First-principles data

compound & symmetry & case & functional & remark & E_f [eV] \\
\hline
W2MoGe2Si4 & Fmm2 & Ge_{Si}× (next to 1 Ge, 3 Mo, 4 Si and 2 W), 27-atom cell, μi = μi(pure element) & SevenNet-l3i5 (machine-learned potential) & - & 0.6 \\
MnO & R-3m & V_{Mn}×, Mn-rich environment, 28 atoms per supercell & LDA & doubtful: it includes the strain energy of another functional's geometry & 0.3 \\
GeSi2 & Imm2 & V_{Ge}×, Si-rich environment, 30 atoms per supercell & LDA & doubtful: it includes the strain energy of another functional's geometry & 3.7 \\
W3MoTe8 & P-6m2 & neutral W-on-Te antisite (site 3 of 4), 36-atom cell, from the pure elements & rev-vdW-DF2 & - & 4.3 \\
SnGe2Si3N8 & Pm & neutral Si-on-Ge antisite (site 1 of 2), 42-atom cell, from the pure elements & PBE+D3 & doubtful: it includes the strain energy of another functional's geometry & -2.7 \\
Al3S4 & Fd-3m & V_{S}×, Al-rich environment, 56 atoms per supercell & AM05 & doubtful & 0.6 \\
GeAlAsSe & P4/mmm & neutral Ge vacancy, 32-atom cell, from the pure elements & LDA & doubtful: it includes the strain energy of another functional's geometry & 0.5 \\
RuRhAgAl & F-43m & Al_{Ru}×, 32-atom cell, μi = μi(pure element) & GGA-PBEsol & doubtful: it includes the strain energy of another functional's geometry & -1.6 \\